Within DFT-PBEsol, Bi₂ZrWO₈ (C2, no. 5) (+2.4% biaxial strain in the (010) plane, other dimensions held) is found to have a hole conductivity effective mass (directional harmonic mean) of 0.807 m0, an E(ε) − E(0) of 14.61 meV/atom and an average in-plane stress (tensile positive) of 7.358 GPa. InGaAl₂Sb₄ (Pmm2, no. 25) was studied in r2SCAN+D4, where its hole conductivity effective mass (directional harmonic mean) equals 0.133 m0. GeTeO₄ (Cmmm, no. 65) was studied in MS2, where its hole conductivity effective mass (directional harmonic mean) equals 0.539 m0. KSrHfBiO₆ (F4̄3m, no. 216) (+2.25% biaxial strain in the (001) plane) was studied in DFT-PBEsol (remark: doubtful), where its hole conductivity effective mass (directional harmonic mean) equals 1.367 m0. Within GLLB-SC, a two-dimensional structure of In₂Ga₂SSe₃ (remark: doubtful) is found to have a hole conductivity effective mass (directional harmonic mean) of 3.028 m0. Within DFT-PBE, LaScO3 (P3m1) is found to have a hole conductivity effective mass (directional harmonic mean) of 1.895 m0. In₂Ga₃AlN₆ (Cm, no. 8) (-3% biaxial strain in the (001) plane) was studied in DFT (LDA), where its hole conductivity effective mass (directional harmonic mean) equals 0.372 m0. Within DFT (LDA), Sc₂Ge₂Se₅ (P3̄m1, no. 164) is found to have a hole conductivity effective mass (directional harmonic mean) of 0.654 m0. ordered Hf₀.₂₅Ti₀.₇₅O₂ (C222, no. 21) was studied in revPBE (remark: doubtful), where its hole conductivity effective mass (directional harmonic mean) equals 2.522 m0. t-HfO₂ (-1.5% biaxial strain in the (001) plane, other dimensions held) was studied in SCAN (remark: doubtful), where its hole conductivity effective mass (directional harmonic mean) equals 1.206 m0. Ta₃VO₁₀ (Amm2, no. 38) was studied in DFT-PBEsol (remark: doubtful), where its hole conductivity effective mass (directional harmonic mean) equals 5.800 m0. GaAlSb2 (Pm) (+1.6% uniaxial strain along [010]) was studied in DFT-PBEsol (remark: doubtful: the gap is so narrow that the bands may be inverted), where its hole conductivity effective mass (directional harmonic mean) equals 0.082 m0. W₂MoS₅Se (Cm, no. 8) (+2% uniaxial strain along [010]) was studied in DFT-PBE, where its hole conductivity effective mass (directional harmonic mean) equals 0.634 m0. Within r2SCAN+D3(BJ), GaB₅N₆ (P6̄2m, no. 189) (-2.4% biaxial strain in the (11-20) plane, other dimensions held) is found to have a hole conductivity effective mass (directional harmonic mean) of 0.979 m0, an E(ε) − E(0) of 15.71 meV/atom and an average in-plane stress (tensile positive) of -10.94 GPa. Hf₂ZrO₆ (P3̄m1, no. 164) (at 5 GPa) was studied in DFT-r2SCAN, where its hole conductivity effective mass (directional harmonic mean) equals 0.708 m0. AlB₂P₃ (P3m1, no. 156) (-1% uniaxial strain along [0001]) was studied in DFT-PBE, where its hole conductivity effective mass (directional harmonic mean) equals 0.367 m0, its E(ε) − E(0) equals 1.394 meV/atom and its σ (uniaxial, tension positive) equals -3.035 GPa. Within DFT (LDA), SnPb₃Br₈ (P6̄m2, no. 187) is found to have a hole conductivity effective mass (directional harmonic mean) of 1.532 m0. Sb₃InS₃Se₃ (R3m, no. 160) was studied in r2SCAN+D4, where its hole conductivity effective mass (directional harmonic mean) equals 0.477 m0. double perovskite Cs₂CuBiCl₆ (at 8 GPa) was studied in optB88-vdW, where its hole conductivity effective mass (directional harmonic mean) equals 0.357 m0. Within DFT-PBE, Zr₆TiGeO₁₆ (C2, no. 5) (-3.6% biaxial strain in the (001) plane, other dimensions held) is found to have a hole conductivity effective mass (directional harmonic mean) of 1.828 m0, an E(ε) − E(0) of 43.93 meV/atom and an average in-plane stress (tensile positive) of -18.44 GPa. BaSrTi₂O₆ (Pm, no. 6) was studied in vdW-DF-C09 (remark: doubtful), where its hole conductivity effective mass (directional harmonic mean) equals 1.129 m0. Within rev-vdW-DF2, Ge₈SSe₄Te₃ (Pm, no. 6) (+1.5% uniaxial strain along [010]) is found to have a hole conductivity effective mass (directional harmonic mean) of 0.336 m0, an E(ε) − E(0) of 0.750 meV/atom and a σ (uniaxial, tension positive) of 0.689 GPa. BaPbHf₂O₆ (P4/mmm, no. 123) (-2.4% biaxial strain in the (001) plane, other dimensions held) was studied in DFT-r2SCAN, where its hole conductivity effective mass (directional harmonic mean) equals 0.536 m0, its E(ε) − E(0) equals 24.25 meV/atom and its average in-plane stress (tensile positive) equals -12.06 GPa. BaCaOSe (P4/mmm) (at 3 GPa) was studied in DFT-PBE (remark: doubtful), where its hole conductivity effective mass (directional harmonic mean) equals 1.050 m0.